Calculated properties

Within r²SCAN on r²SCAN+rVV10 geometries, a surface Ta atom (bonded to 5 N, and to Cl of the adsorbate; 0.6 Å below the adsorbate-free surface's top heavy atom) beside the adsorbed product of the step MoO2Cl2 → MoO2Cl* + Cl* on bare cubic TaN(100), distorted (coverage 0.65 per nm²) (remark: the thin slab distorts; the surface is metastable, as it has a lower form; the program warned about the relaxation's electronic state; the product may have lower forms) is found to have a ground-state partial charge on Ta from Bader analysis of 2.10 e and a Ta Bader charge (core-hole state, incl. hole charge) of 1.58 e.

An O atom (in O3Ru; bonded to Ru, and to Si of the surface; O-Ru 2.01 Å, O-surface Si 1.62 Å) of reacted RuO4 (split into O3Ru (on Co and Si) and O (on Co and Si)) on CoSi2(111) (bare, Si-Co-Si termination) (coverage 0.91 per nm²) was studied in RPBE ΔSCF on r²SCAN+rVV10 geometries (remark: its lab check passed, but had no case like this; other products may be lower), where its O 1s core-level binding energy relative to EF (calibrated against one experimental peak) equals 529.35 eV.

C on O's site with added H near the interface of amorphous Al2O3 on β-Ga2O3(-201) (0.8 Å into the β-Ga2O3 from interface 1) was studied in HISS (remark: one site in one model; shallow levels aren't counted; the passivant doesn't stay bonded at the defect; the defect moves or rebonds away from this site; includes a wider rearrangement of the stack), where its equilibrium charge state for EF at EV of β-Ga2O3 equals 7 e and its lowest-formation-energy charge state, EF at CBM of β-Ga2O3 equals -1 e.

Within a mean-field microkinetic model on rev-vdW-DF2 (worse than guessing on published processes), NH3-based thermal ALD of ruthenium from [Ru(η⁵-2,4-Me2C5H5)2] on Ru(10-11) (doses: 10 Pa for 2 s then 100 Pa for 10 s, with 5 s purges, dmpd: 2,4-dimethylpentadienyl) (remark: this model missed its lab check; the model has no sink for the precursor's carbon, so any that stays limits growth; self-limited growth) is found to have a net areal density of Ru atoms added per cycle at 400 °C of 0.38 atoms/nm².

An O atom (bonded to 2 Ga and 1 Zn; 3.75 Å from the defect) at interstitial H (charge -1; as a hydroxyl; nearest metals Zn at 2.4 Å, Zn at 2.4 Å, Ga at 2.6 Å, In at 2.7 Å and Ga at 3.0 Å) in amorphous phase of In-Ga-Zn-O with 1:3:6 cation stoichiometry was studied in r2SCAN (remark: such values missed their lab check; a learned potential made the glass; metals trap two of the electrons, and in HSE06 such forms are almost never as stable as charge +1; includes a lasting rearrangement of the glass), where its ¹⁷O quadrupolar coupling constant C_Q equals 5.31 MHz and its quadrupolar asymmetry parameter ηQ equals 0.56.

the gas-phase ligand metathesis Pt(acac)2 + SiCl4 → Pt(acac)Cl + SiCl3OC(CH3)(CHC(CH3)(O)) (acac: acetylacetonate) was studied in ωB97X-D3(BJ), where its entropy of the singlet transition state for step 1 of 2 relative to the separated reactants at 298 K and 1 bar equals -175.2 J/(mol K) and its ZPE(TS) − ΣZPE(separated reactants) for step 1 of 2 on the singlet path equals 1.1 kJ/mol.

H interstitial close to the Si(111)/SiO2 interface (0.1 Å into the amorphous SiO2 from interface 1, bonded to 2 Si at charge +1, bonded to 1 Si at charge -1, Fermi level at the VBM of Si, against H2 molecules) was studied in r2SCAN (remark: one site in one model; not checked against measurements), where its formation energy (q = +1) equals 0.55 eV, its formation energy (q = 0) equals 0.97 eV and its formation energy (q = -1) equals 1.45 eV.

Within HSE06 ΔSCF on r²SCAN geometries, a Zn atom (with a share of the trapped electrons; neighbours O at 1.88, 1.97 and 2.13 Å; nearest metal In at 2.50 Å; 1.91 Å from the defect) at an O vacancy with one H 3.4 Å away (charge -1; as H on metal; the missing O was bonded to 4 Zn; the metals nearest to the vacant site are In at 1.8 Å, Zn at 1.9 Å, Zn at 1.9 Å, Zn at 2.7 Å and Zn at 3.1 Å) in a-In-Zn-O (cation ratio In:Zn = 1:3) (remark: not checked against measurements; a learned potential made the glass; it may ionize in a larger cell; metals trap two of the electrons, and in HSE06 such forms are almost never as stable as charge +1; without the cell's charged background, about 0.2 eV higher per unit of positive charge) is found to have a Zn 2p XPS binding energy shift vs. the mean over Zn atoms in the defect-free film of 0.06 eV.

Within r²SCAN ΔSCF on r²SCAN+rVV10 geometries, a surface Ga atom (bonded to 2 As, and to O of the adsorbate; 0.8 Å below the adsorbate-free surface's top heavy atom) beside adsorbed atomic O on bare In0.5Ga0.5As(110) (coverage 0.69 per nm²) (remark: its lab check passed, but had no case like this; the alloy is an ordered stand-in; its calibration, in a metal, may not carry over; a bond of the surface opens) is found to have a Ga 2p3/2 core ionization energy (relative to the vacuum level of the surface with no adsorbate, calibrated using one experimental peak) of 1122.07 eV.

a near-interface interstitial H atom in the Al2SiO5-on-GaN(0001) stack (3.9 Å into the GaN from interface 1, the Ga face, (0001), of GaN against Al2SiO5, bonded to 1 N at charge +1, bonded to 3 Ga at charge -1) was studied in TASK (remark: one site in one model; shallow levels aren't counted; its depth differs with its charge), where its stable defect charge at EF − EV = 0, with EV that of GaN equals 1 e and its equilibrium charge state with EF at the conduction band edge of GaN equals -1 e.

The etch step CF4(g) → CF3 (on 2 Ti) + F (on 1 Ti) (CF4 breaking its C-F bond) on (100)-oriented TiN with a clean surface (1.16 nm² cell) was studied in r²SCAN+rVV10 (remark: not checked against measurements), where its E_ads of the reactant prior to reaction (more negative = stronger binding) equals -0.32 eV and its E(product) − E(separated reactants) equals -2.58 eV.

The reaction PH2C(CH3)3(g) → PHC(CH3)3* + H* (dissociative adsorption; PHC(CH3)3 goes to the In atom and H to the As atom) at a threefold atom at the trench's edge and the dimer atom that it bears (bare In and bare As) on clean InAs(001)-β2(2×4) (2.96 nm² cell) was studied in RPBE//r²SCAN+rVV10 (remark: r2SCAN+rVV10 missed its lab check on barriers), where its activation energy from the adsorbed state equals 1.12 eV, its apparent barrier referenced to separated reactants equals 0.93 eV and its reverse barrier equals 0.56 eV.